DFT results

anatase TiO₂ [I4₁/amd, no. 141], chromium-for-titanium substitution, charge +2, spin 1, about Cs symmetry, nucleus: Ti with 6 O at 1.86 to 2.02 Å, 3.0 Å from the atom with the most spin, mean of 2 alike
functional: PBEsol on HSE06 geometries
remark: hardly checked against measurements for such a metal; a lower, rearranged state exists; the ground state is unsure; not a gapped ground state in this method
isotropic part of the ⁴⁷Ti hyperfine tensor: -3.81 MHz
⁴⁷Ti anisotropic hyperfine coupling b (A∥ = a + 2b): -0.40 MHz